r2SCAN predicts that Y2NiInSn5 (No. 38) has a theoretical density of 7.06 g/cc, an energy above the lowest-energy combination of other phases of 31 meV per atom, a cohesive energy E_c of 3.97 eV atom⁻¹ and a total DOS at the Fermi energy of 0.38 per eV per atom.

r2SCAN gives Ti5Nb3 (Pmm2) a theoretical density of 6.08 g/cc, an energy above the lowest-energy combination of other phases of 54 meV per atom, a cohesive energy E_c of 5.29 eV atom⁻¹ and a total DOS at the Fermi energy of 1.14 per eV per atom.

r2SCAN predicts that cadmium pyrotantalate (No. 12) has a theoretical density of 6.82 g/cc, an energy above the lowest-energy combination of other phases of 74 meV per atom and a cohesive energy E_c of 5.88 eV atom⁻¹.

r2SCAN gives Hf2ZrO (No. 9) a theoretical density of 11.06 g/cc, an energy above the lowest-energy combination of other phases of 6 meV per atom, a cohesive energy E_c of 6.79 eV atom⁻¹ and a total DOS at the Fermi energy of 0.27 per eV per atom.

r2SCAN predicts that ErMoO4Cl (No. 12) has a theoretical density of 5.12 g/cc and an energy above the lowest-energy combination of other phases of -27 meV per atom.

r2SCAN predicts that LiPd2Sb2 (No. 187) has a theoretical density of 8.39 g/cc, an energy above the lowest-energy combination of other phases of 143 meV per atom, a cohesive energy E_c of 3.37 eV atom⁻¹ and a total DOS at the Fermi energy of 0.40 per eV per atom.

r2SCAN predicts that VIr2 (No. 141) has a theoretical density of 17.43 g/cc, an energy above the lowest-energy combination of other phases of 35 meV per atom, a cohesive energy E_c of 6.84 eV atom⁻¹ and a total DOS at the Fermi energy of 0.65 per eV per atom.

r²SCAN+rVV10 gives calcium zirconium phosphate (No. 148) a theoretical density of 3.19 g/cc, an energy above the lowest-energy combination of other phases of 5 meV per atom and a cohesive energy E_c of 6.35 eV atom⁻¹.